Relaxed structures from a DFT study of these cases:
- an O vacancy with added H and F near the interface of orthorhombic Hf0.5Zr0.5O2(100) on amorphous SiO2
- an O vacancy near the interface of orthorhombic Hf0.5Zr0.5O2(100) on amorphous SiO2

They can include metastable forms and reference structures, such as a clean host or a free molecule. Learned potentials proposed many of the starting structures, and made any amorphous part.

A periodic cell (FHHf25O173Si37Zr25, charge +2), relaxed in r2SCAN:
262
Lattice="11.3069 0 0 0.0483 11.343 0 0 0 25.8547" pbc="T T T"
O 11.166 10.297 0.022
O 6.724 1.085 0.155
O 2.854 6.017 0.156
O 4.928 7.673 0.217
O 9.298 1.901 0.297
O 0.322 6.776 0.3
O 7.252 8.85 0.252
O 4.863 4.12 0.405
O 2.43 10.926 0.35
Zr 2.427 1.849 0.926
Zr 9.107 4.128 0.929
Hf 1.078 4.967 0.899
Hf 3.541 9.301 1.012
Zr 11.29 8.615 1.146
Zr 6.827 10.707 1.247
Hf 5.914 2.787 1.349
Zr 4.635 5.856 1.264
Hf 10.467 0.623 1.418
Hf 8.232 7.409 1.374
O 8.794 10.745 1.74
O 4.258 1.601 1.769
O 10.912 3.704 1.821
O 6.587 6.21 1.847
O 1.85 8.46 1.878
O 0.936 1.106 2.439
O 7.69 3.339 2.432
O 2.032 3.431 2.438
O 5.33 10.104 2.396
O 9.917 7.94 2.534
O 8.896 5.625 2.579
O 4.16 7.944 2.646
O 6.496 1.038 2.747
O 3.236 5.606 2.672
O 11.046 10.24 2.673
O 0.712 6.139 2.937
O 5.297 4.026 3.017
O 7.491 8.675 2.971
O 3.017 10.746 3.012
O 9.788 1.633 3.111
Zr 4.599 0.526 3.595
Zr 0.267 2.872 3.594
Zr 7.053 5.136 3.624
Zr 2.424 7.341 3.588
Zr 9.268 9.711 3.686
Hf 5.65 8.61 3.936
Hf 1.266 10.901 3.947
Hf 7.955 1.837 4.007
Hf 3.434 4.092 4.007
Hf 10.312 6.317 3.987
O 3.5 2.005 4.454
O 10.336 4.265 4.522
O 5.813 6.55 4.47
O 1.268 8.81 4.518
O 8.117 11.126 4.536
O 0.519 1.292 4.988
O 9.586 8.107 5.05
O 5.081 10.357 5.019
O 7.305 3.586 5.072
O 2.759 5.835 5.134
O 8.461 5.864 5.213
O 6.193 1.322 5.349
O 1.68 3.574 5.251
O 3.939 8.109 5.268
O 10.717 10.396 5.256
O 4.693 4.275 5.725
O 0.196 6.542 5.726
O 6.972 8.831 5.676
O 2.494 11.101 5.702
O 9.18 2.058 5.778
Zr 0.084 8.642 6.235
Zr 2.311 1.807 6.264
Zr 9.088 4.13 6.267
Zr 4.592 6.367 6.259
Zr 6.868 10.906 6.263
Hf 10.373 0.644 6.551
Hf 1.386 5.16 6.645
Hf 8.135 7.452 6.579
Hf 3.674 9.707 6.59
Hf 5.87 2.911 6.658
O 6.444 6.262 7.119
O 4.152 1.774 7.205
O 10.95 4.013 7.174
O 1.909 8.693 7.221
O 8.681 10.886 7.198
O 0.793 1.145 7.516
O 7.644 3.458 7.747
O 3.154 5.676 7.711
O 9.893 7.993 7.661
O 5.413 10.264 7.654
O 11.021 10.219 7.798
O 8.801 5.724 7.856
O 4.277 8.005 7.863
O 6.575 1.177 7.999
O 1.996 3.394 7.99
O 7.525 8.609 8.344
O 5.257 3.981 8.44
O 0.757 6.291 8.359
O 3.09 10.896 8.386
O 9.796 1.772 8.519
Zr 4.795 0.663 8.931
Zr 0.084 3.008 8.896
Zr 6.954 5.263 8.913
Zr 2.532 7.436 8.887
Zr 9.229 9.775 8.863
Hf 1.24 10.675 9.05
Hf 10.211 6.508 9.202
Hf 5.7 8.713 9.29
H 1.867 1.596 9.373
Hf 7.923 1.981 9.369
Hf 3.439 4.091 9.358
O 5.685 6.629 9.694
O 1.208 8.752 9.713
O 1.084 1.286 9.884
O 10.303 4.424 9.857
O 3.613 1.996 10.049
O 8.33 11.299 10.073
O 5.146 10.482 10.244
O 2.735 5.853 10.273
O 9.617 8.268 10.277
O 7.326 3.738 10.434
O 8.415 6.051 10.424
O 10.813 10.55 10.365
O 6.206 1.48 10.649
O 3.88 8.219 10.576
O 1.646 3.571 10.709
O 11.294 6.619 11.047
O 6.971 8.952 10.967
O 4.68 4.32 11.074
O 9.165 2.224 11.236
O 2.298 10.867 11.257
Zr 9.015 4.354 11.537
Zr 4.469 6.421 11.48
Zr 0.135 8.758 11.507
Zr 2.407 1.553 11.605
Hf 9.721 0.344 11.679
Zr 6.632 10.951 11.695
Hf 1.236 5.32 11.824
Hf 8.233 7.623 11.882
Hf 5.927 3.071 12.142
O 6.394 6.404 12.187
F 0.286 1.569 12.449
O 1.796 8.233 12.353
Hf 3.349 9.472 12.417
O 10.876 3.988 12.48
O 8.333 10.96 12.678
O 2.989 5.824 12.853
O 9.886 8.289 12.909
O 8.794 5.855 13.035
O 10.906 10.484 13.004
O 3.539 0.999 13.104
O 6.113 1.279 13.17
O 7.473 3.849 13.242
O 4.613 7.752 13.23
O 5.176 10.386 13.16
O 1.912 3.159 13.344
Si 0.299 2.969 13.436
O 4.538 3.426 13.587
Si 6.109 7.251 13.616
O 7.287 8.306 13.577
O 0.786 5.728 13.801
Si 4.878 0.497 13.898
Si 10.305 9.379 14.072
Si 7.826 5.183 14.193
O 2.715 9.843 14.262
Si 2.253 6.078 14.354
Si 3.203 3.466 14.459
O 10.931 2.439 14.724
O 6.488 6.031 14.652
O 0.289 8.775 14.81
O 2.889 4.852 15.204
O 2.465 7.404 15.218
Si 1.847 8.908 15.246
O 9.174 9.65 15.184
O 4.854 0.654 15.509
O 2.919 2.296 15.533
O 8.703 4.969 15.518
O 0.338 0.208 15.972
Si 11.024 1.675 16.17
O 9.484 7.354 16.433
Si 4.154 1.808 16.46
O 9.482 1.52 16.587
O 5.075 3.152 16.594
Si 9.177 8.939 16.665
Si 9.416 5.773 16.756
O 1.753 9.492 16.767
O 10.827 5.024 17.028
O 0.54 2.643 17.16
Si 0.517 10.454 17.193
O 7.52 3.059 17.35
O 10.424 9.648 17.439
O 7.756 9.131 17.452
Si 6.07 3.573 17.809
O 3.711 1.364 17.949
Si 8.715 2.133 17.872
Si 11.12 3.792 18.061
O 6.131 5.147 18.196
O 8.67 5.563 18.155
O 0.748 0.021 18.501
O 8.117 0.9 18.701
O 9.794 3.054 18.666
Si 7.072 8.895 18.936
O 5.605 2.723 19.098
Si 7.371 5.797 19.061
O 5.46 9.031 19.205
O 0.726 4.283 19.273
O 7.34 7.367 19.345
Si 4.3 1.823 19.414
O 1.259 6.871 19.654
O 7.788 9.937 19.939
Si 8.451 0.034 20.02
O 0.592 9.367 20.025
Si 0.315 10.94 19.992
O 4.769 0.514 20.203
O 10.069 11.204 20.186
Si 1.168 5.4 20.332
O 3.324 2.64 20.43
O 3.087 8.67 20.412
O 7.51 5.035 20.472
Si 1.545 8.2 20.543
Si 4.686 8.751 20.625
O 2.635 5.089 20.904
O 1.035 0.435 21.116
O 5.09 4.391 21.195
O 7.956 0.884 21.272
Si 3.586 3.918 21.43
O 5.207 7.398 21.354
O 0.182 5.476 21.626
Si 6.587 4.599 21.726
O 5.045 9.88 21.736
Si 4.708 0.113 21.776
O 1.044 7.91 22.063
O 7.17 3.223 22.31
O 3.277 0.398 22.408
Si 7.23 1.629 22.464
Si 1.706 0.651 22.551
O 5.766 0.975 22.642
Si 0.438 6.584 22.79
O 6.501 5.742 22.877
Si 5.471 6.995 22.901
O 3.397 3.695 23.033
O 1.416 2.136 23.134
O 4.084 6.678 23.661
O 10.387 6.744 23.65
O 6.183 8.2 23.746
O 1.204 10.929 23.656
O 8.127 1.386 23.799
O 1.596 6.191 23.842
Si 2.523 2.858 24.109
Si 2.802 6.937 24.642
O 3.32 1.745 24.959
Si 10.178 6.444 25.239
O 2.626 8.468 25.152
Si 5.878 8.685 25.234
Si 1.121 11.119 25.238
Si 7.929 1.914 25.281
O 1.871 3.589 25.467
O 10.671 4.79 25.499
O 7.431 3.417 25.639
O 5.203 10.114 25.612
O 0.586 1.246 25.772
O 8.633 5.907 25.809
O 9.676 7.997 25.826

A periodic cell (FHHf25O173Si37Zr25), relaxed in r2SCAN:
262
Lattice="11.3069 0 0 0.0483 11.343 0 0 0 25.8547" pbc="T T T"
O 11.179 10.277 0.018
O 2.874 6.014 0.139
O 6.728 1.086 0.151
O 4.948 7.66 0.219
O 7.269 8.853 0.247
O 9.305 1.913 0.316
O 0.355 6.79 0.284
O 4.866 4.125 0.394
O 2.437 10.922 0.355
Zr 2.411 1.849 0.956
Zr 9.116 4.138 0.952
Hf 1.096 4.99 0.952
Hf 3.554 9.304 1.037
Zr 11.295 8.61 1.173
Zr 4.636 5.85 1.289
Zr 6.828 10.708 1.259
Hf 10.464 0.616 1.432
Hf 5.901 2.793 1.357
Hf 8.23 7.403 1.379
O 8.792 10.753 1.726
O 4.245 1.604 1.767
O 10.923 3.699 1.824
O 6.596 6.197 1.835
O 1.865 8.45 1.856
O 7.683 3.33 2.429
O 5.312 10.091 2.381
O 0.934 1.095 2.451
O 2.022 3.415 2.453
O 9.908 7.934 2.539
O 8.897 5.62 2.567
O 4.159 7.917 2.636
O 6.477 1.031 2.732
O 3.191 5.587 2.652
O 11.035 10.239 2.668
O 0.694 6.143 2.914
O 7.481 8.677 2.95
O 5.278 4.041 2.997
O 3.007 10.731 3.008
O 9.789 1.626 3.106
Zr 4.589 0.519 3.611
Zr 0.255 2.862 3.62
Zr 7.053 5.131 3.638
Zr 2.424 7.338 3.612
Zr 9.261 9.701 3.707
Hf 5.644 8.601 3.942
Hf 7.945 1.82 4.009
Hf 3.423 4.088 4.027
Hf 10.303 6.318 4.004
Hf 1.255 10.888 3.963
O 3.484 1.998 4.447
O 5.806 6.543 4.444
O 10.329 4.259 4.496
O 1.238 8.804 4.476
O 8.086 11.11 4.507
O 0.506 1.287 5.025
O 9.573 8.103 5.046
O 5.061 10.347 5.012
O 7.289 3.571 5.055
O 2.741 5.824 5.127
O 8.457 5.854 5.19
O 3.935 8.098 5.234
O 10.712 10.39 5.246
O 6.179 1.309 5.321
O 1.681 3.56 5.269
O 9.164 2.027 5.745
O 4.693 4.265 5.71
O 0.179 6.524 5.714
O 6.956 8.814 5.656
O 2.48 11.098 5.696
Zr 2.296 1.794 6.291
Zr 9.085 4.109 6.272
Zr 4.572 6.363 6.272
Zr 0.077 8.642 6.265
Zr 6.837 10.892 6.281
Hf 10.351 0.619 6.571
Hf 5.869 2.888 6.643
Hf 8.111 7.437 6.584
Hf 3.636 9.678 6.597
Hf 1.343 5.146 6.676
O 10.931 3.971 7.136
O 6.443 6.24 7.092
O 1.935 8.549 7.097
O 8.686 10.832 7.135
O 4.139 1.792 7.166
O 0.798 1.122 7.608
O 9.881 7.977 7.643
O 5.376 10.239 7.64
O 7.629 3.438 7.733
O 3.156 5.633 7.706
O 8.814 5.687 7.828
O 11.05 10.225 7.814
O 4.287 7.977 7.855
O 6.535 1.151 7.974
O 1.927 3.418 8.07
O 0.743 6.306 8.339
O 7.498 8.596 8.317
O 3.031 10.857 8.345
O 9.704 1.727 8.41
O 5.256 3.983 8.417
Zr 9.215 9.766 8.847
Zr 4.704 0.664 8.93
Zr 0.031 2.841 8.888
Zr 6.964 5.249 8.901
Zr 2.496 7.463 8.875
Hf 10.203 6.469 9.174
Hf 1.203 10.896 9.162
Hf 3.466 4.097 9.267
Hf 5.691 8.717 9.279
Hf 7.858 1.969 9.367
O 1.19 8.811 9.627
O 5.682 6.611 9.696
O 3.506 1.972 9.949
O 10.392 4.392 9.858
O 8.305 11.319 10.042
O 0.693 1.343 10.195
O 9.581 8.233 10.24
O 5.153 10.485 10.232
O 2.716 5.88 10.278
O 10.706 10.466 10.336
O 8.428 6.019 10.406
O 7.276 3.739 10.455
O 3.905 8.23 10.572
O 6.171 1.486 10.663
O 11.225 6.648 11.027
O 6.988 8.957 10.957
O 1.995 3.694 11.115
O 4.618 4.293 11.091
O 9.193 2.252 11.158
O 2.255 10.753 11.15
Zr 0.125 8.749 11.41
H 2.886 3.854 11.524
Zr 9.032 4.324 11.501
Zr 4.461 6.416 11.453
Hf 9.804 0.393 11.624
Zr 2.306 1.478 11.574
Zr 6.655 10.957 11.683
Hf 8.241 7.602 11.841
Hf 1.217 5.562 11.982
Hf 5.888 3.056 12.156
O 6.397 6.389 12.17
O 1.795 8.05 12.251
Hf 3.326 9.422 12.333
O 10.947 4.076 12.506
O 8.379 11.086 12.644
F 0.2 1.598 12.703
O 9.884 8.288 12.872
O 3.062 5.796 12.967
O 8.796 5.851 13.019
O 10.958 10.461 12.953
O 3.404 0.898 13.146
O 5.135 10.354 13.099
O 6.029 1.251 13.164
O 4.62 7.757 13.203
O 7.459 3.832 13.262
Si 0.274 3.05 13.536
O 7.295 8.311 13.549
O 1.867 3.191 13.573
O 4.505 3.389 13.643
Si 6.116 7.257 13.581
Si 4.785 0.446 13.858
O 0.845 5.841 13.949
Si 10.332 9.37 14.015
Si 7.821 5.184 14.164
O 2.666 9.787 14.178
Si 2.354 6.085 14.468
Si 3.198 3.456 14.558
O 6.491 6.046 14.636
O 10.811 2.639 14.836
O 0.286 8.743 14.802
O 9.202 9.67 15.135
Si 1.845 8.904 15.228
O 2.958 4.857 15.333
O 2.534 7.432 15.316
O 4.823 0.576 15.49
O 8.703 5.005 15.505
O 2.938 2.287 15.646
O 0.346 0.3 15.938
Si 11.01 1.755 16.192
O 9.496 7.392 16.441
Si 4.202 1.737 16.472
O 5.155 3.065 16.588
Si 9.193 8.984 16.62
O 9.507 1.501 16.701
Si 9.416 5.805 16.733
O 1.752 9.566 16.722
O 10.826 5.063 17.041
Si 0.519 10.527 17.144
O 0.549 2.682 17.207
O 7.572 3.096 17.4
O 7.767 9.18 17.418
O 10.428 9.716 17.4
Si 6.095 3.567 17.805
O 3.794 1.308 17.983
Si 8.747 2.17 17.955
Si 11.136 3.846 18.083
O 8.663 5.59 18.131
O 6.117 5.153 18.158
O 0.759 0.066 18.476
O 9.824 3.11 18.729
O 8.109 0.974 18.809
Si 7.089 8.926 18.901
Si 7.354 5.814 19.016
O 5.627 2.756 19.119
O 5.487 9.1 19.226
O 0.762 4.35 19.273
O 7.307 7.386 19.283
Si 4.346 1.826 19.436
O 1.354 6.915 19.673
O 7.859 9.919 19.914
O 0.644 9.402 19.994
Si 0.355 10.974 19.971
Si 8.483 0.029 20.06
O 10.109 11.233 20.187
O 4.842 0.545 20.255
Si 1.215 5.446 20.344
O 3.346 2.638 20.439
O 7.497 5.064 20.433
O 3.132 8.739 20.474
Si 1.59 8.253 20.564
Si 4.738 8.799 20.659
O 2.663 5.089 20.928
O 1.074 0.451 21.11
O 5.106 4.377 21.223
O 7.97 0.773 21.367
O 5.253 7.429 21.358
Si 3.6 3.908 21.456
O 0.204 5.536 21.613
Si 6.615 4.601 21.704
Si 4.747 0.144 21.825
O 5.119 9.916 21.777
O 1.035 7.971 22.065
O 7.242 3.219 22.232
O 3.296 0.395 22.418
Si 7.261 1.635 22.492
Si 1.724 0.661 22.562
O 5.775 1.036 22.697
Si 0.457 6.63 22.796
O 6.543 5.742 22.855
Si 5.507 6.994 22.904
O 1.427 2.147 23.134
O 3.406 3.687 23.054
O 4.119 6.662 23.647
O 10.407 6.756 23.657
O 1.213 10.938 23.658
O 8.159 1.429 23.821
O 1.636 6.224 23.808
O 6.213 8.192 23.756
Si 2.522 2.861 24.141
Si 2.84 6.945 24.64
O 3.311 1.735 24.97
O 2.677 8.478 25.126
Si 5.891 8.68 25.245
Si 1.128 11.111 25.249
Si 7.936 1.929 25.312
Si 10.198 6.446 25.253
O 1.874 3.593 25.49
O 10.692 4.803 25.522
O 7.432 3.429 25.648
O 5.215 10.11 25.603
O 0.583 1.236 25.774
O 8.645 5.906 25.797
O 9.689 7.992 25.836

A periodic cell (FHHf25O173Si37Zr25), relaxed in r2SCAN:
262
Lattice="11.3069 0 0 0.0483 11.343 0 0 0 25.8547" pbc="T T T"
O 11.181 10.294 0.017
O 6.734 1.1 0.151
O 2.869 6.022 0.178
O 4.938 7.674 0.229
O 9.312 1.915 0.281
O 0.345 6.79 0.307
O 7.267 8.858 0.254
O 2.444 10.937 0.336
O 4.886 4.149 0.392
Zr 2.432 1.858 0.938
Zr 9.121 4.139 0.958
Hf 1.092 4.984 0.952
Hf 3.559 9.332 1.056
Zr 11.307 8.626 1.167
Zr 4.65 5.864 1.305
Zr 6.845 10.724 1.256
Hf 10.476 0.641 1.418
Hf 5.917 2.814 1.355
Hf 8.245 7.424 1.401
O 4.272 1.62 1.75
O 8.802 10.768 1.731
O 10.926 3.702 1.829
O 6.608 6.226 1.849
O 1.867 8.476 1.881
O 0.958 1.109 2.397
O 2.045 3.436 2.44
O 7.7 3.351 2.429
O 5.343 10.106 2.389
O 8.912 5.641 2.594
O 9.932 7.953 2.553
O 6.503 1.048 2.746
O 3.23 5.612 2.69
O 4.174 7.948 2.652
O 11.043 10.257 2.655
O 0.718 6.144 2.928
O 5.307 4.068 2.994
O 7.502 8.701 2.972
O 3.043 10.748 2.952
O 9.8 1.642 3.101
Zr 4.616 0.529 3.606
Zr 0.294 2.872 3.625
Zr 7.073 5.167 3.648
Zr 2.444 7.359 3.626
Zr 9.282 9.727 3.706
Hf 1.288 10.89 3.917
Hf 7.969 1.854 4.016
Hf 3.444 4.101 4.042
Hf 10.339 6.339 4.026
Hf 5.653 8.642 3.963
O 3.534 2.014 4.432
O 10.373 4.285 4.525
O 5.843 6.591 4.463
O 1.246 8.814 4.492
O 8.13 11.142 4.544
O 0.555 1.261 4.909
O 5.107 10.39 5.027
O 7.343 3.616 5.056
O 2.774 5.848 5.147
O 9.584 8.137 5.073
O 8.493 5.89 5.226
O 3.918 8.148 5.245
O 10.725 10.42 5.235
O 6.241 1.353 5.348
O 1.714 3.558 5.267
O 2.514 11.079 5.629
O 4.749 4.311 5.688
O 0.222 6.568 5.732
O 6.971 8.847 5.687
O 9.199 2.089 5.767
Zr 2.367 1.732 6.286
Zr 9.129 4.167 6.294
Zr 4.601 6.405 6.263
Zr 0.076 8.696 6.255
Zr 6.873 10.922 6.284
Hf 10.366 0.662 6.547
Hf 5.926 2.97 6.644
Hf 8.137 7.485 6.629
Hf 1.404 5.161 6.68
Hf 3.639 9.7 6.697
O 6.486 6.241 7.104
O 4.241 1.897 7.154
O 10.954 4.071 7.196
O 1.876 8.723 7.226
O 8.7 10.86 7.198
O 0.667 1.483 7.358
O 3.2 5.669 7.715
O 9.931 8.032 7.694
O 5.381 10.305 7.675
O 7.691 3.488 7.753
O 4.403 7.929 7.77
O 11.112 10.32 7.822
O 8.831 5.772 7.873
O 6.616 1.192 7.978
O 2.041 3.43 8.005
O 2.981 11.312 8.153
O 5.298 4.003 8.445
O 0.773 6.245 8.366
O 7.512 8.633 8.36
O 9.785 1.759 8.533
Zr 4.806 0.732 8.877
Zr 0.141 2.962 8.878
Zr 6.971 5.295 8.924
Zr 2.587 7.474 8.911
Zr 9.317 9.789 8.871
H 1.825 1.307 9.065
Hf 1.455 10.348 9.13
Hf 10.261 6.502 9.222
Hf 3.468 4.12 9.325
Hf 5.649 8.744 9.289
Hf 7.949 1.993 9.368
O 1.129 1.145 9.738
O 5.672 6.624 9.708
O 1 8.473 9.742
O 10.286 4.397 9.838
O 3.676 2.036 10.051
O 8.34 11.276 10.069
O 5.114 10.543 10.207
O 2.725 5.823 10.313
O 9.553 8.252 10.313
O 7.338 3.74 10.442
O 8.398 6.046 10.433
O 10.84 10.464 10.395
O 6.239 1.488 10.641
O 1.592 3.498 10.685
O 3.929 8.194 10.678
O 6.902 8.951 11.001
O 4.695 4.31 11.084
O 11.185 6.521 11.145
O 9.175 2.202 11.24
O 2.332 10.751 11.161
Zr 2.391 1.515 11.462
Zr 9.042 4.354 11.512
Zr 4.466 6.386 11.511
Zr 0.066 8.68 11.547
Hf 9.711 0.307 11.647
Zr 6.608 10.95 11.674
Hf 1.231 5.272 11.82
Hf 8.186 7.617 11.878
Hf 5.934 3.058 12.114
O 6.387 6.389 12.22
F 0.302 1.525 12.401
O 1.761 8.195 12.387
Hf 3.329 9.413 12.428
O 10.869 3.945 12.491
O 8.307 10.968 12.671
O 2.972 5.795 12.875
O 8.786 5.844 13.036
O 9.82 8.293 12.956
O 10.873 10.497 13.042
O 3.447 0.947 13.057
O 6.043 1.258 13.141
O 5.136 10.361 13.142
O 1.912 3.16 13.307
O 7.468 3.82 13.254
O 4.589 7.703 13.304
Si 0.312 2.904 13.394
O 4.535 3.396 13.591
O 7.264 8.29 13.617
Si 6.097 7.228 13.654
Si 4.795 0.479 13.846
O 0.761 5.71 13.803
Si 10.263 9.396 14.089
Si 7.824 5.158 14.178
O 2.689 9.812 14.291
Si 3.184 3.456 14.426
Si 2.222 6.057 14.358
O 10.97 2.38 14.702
O 6.492 5.998 14.678
O 0.239 8.78 14.846
O 2.869 4.829 15.205
O 9.143 9.677 15.217
O 2.406 7.372 15.252
Si 1.808 8.884 15.258
O 4.797 0.637 15.469
O 2.885 2.296 15.52
O 8.709 4.952 15.512
O 0.333 0.189 16.002
Si 11.031 1.664 16.161
Si 4.125 1.794 16.424
O 9.458 7.355 16.445
O 9.483 1.527 16.576
O 5.065 3.127 16.578
Si 9.402 5.768 16.742
Si 9.154 8.941 16.674
O 1.721 9.457 16.795
O 10.817 5.033 17.04
O 0.528 2.643 17.162
Si 0.497 10.43 17.213
O 7.51 3.045 17.347
O 7.73 9.131 17.463
O 10.394 9.64 17.473
Si 6.055 3.556 17.787
O 3.696 1.359 17.928
Si 8.712 2.126 17.861
Si 11.108 3.793 18.059
O 8.65 5.556 18.143
O 6.113 5.131 18.181
O 0.73 0.007 18.519
O 8.124 0.887 18.693
O 9.782 3.051 18.665
Si 7.05 8.889 18.94
Si 7.351 5.786 19.043
O 5.593 2.714 19.085
O 5.44 9.032 19.217
O 0.701 4.285 19.284
O 7.31 7.357 19.337
Si 4.283 1.819 19.392
O 1.239 6.874 19.668
O 7.769 9.931 19.945
Si 8.436 0.029 20.022
Si 0.299 10.941 20.012
O 0.58 9.369 20.06
O 4.753 0.513 20.189
O 10.05 11.19 20.211
Si 1.157 5.399 20.341
O 3.315 2.642 20.412
O 3.075 8.667 20.424
O 7.495 5.031 20.458
Si 1.533 8.198 20.564
Si 4.674 8.755 20.642
O 2.636 5.089 20.881
O 1.008 0.458 21.124
O 5.081 4.386 21.19
O 7.931 0.887 21.265
Si 3.576 3.915 21.424
O 5.202 7.409 21.372
O 0.194 5.47 21.649
Si 6.578 4.604 21.719
O 5.031 9.895 21.74
Si 4.692 0.129 21.768
O 1.041 7.905 22.08
O 7.17 3.23 22.297
O 3.259 0.419 22.383
Si 7.22 1.638 22.467
Si 1.69 0.673 22.559
O 5.749 0.995 22.628
Si 0.451 6.577 22.821
O 6.503 5.748 22.865
Si 5.472 7.001 22.921
O 3.38 3.699 23.022
O 1.401 2.16 23.131
O 4.091 6.671 23.674
O 10.398 6.742 23.669
O 1.204 10.937 23.651
O 8.118 1.399 23.794
O 6.187 8.205 23.758
O 1.621 6.193 23.853
Si 2.511 2.872 24.123
Si 2.817 6.946 24.675
O 3.314 1.748 24.939
O 2.643 8.479 25.155
Si 1.13 11.124 25.24
Si 7.936 1.933 25.285
Si 10.194 6.451 25.268
Si 5.885 8.689 25.255
O 1.88 3.604 25.479
O 10.69 4.804 25.523
O 7.446 3.436 25.634
O 5.214 10.122 25.612
O 0.59 1.254 25.747
O 8.649 5.917 25.826
O 9.692 8.005 25.842
